- AuOCl (space group P-1): rVV10 ΔHf -0.16 eV per atom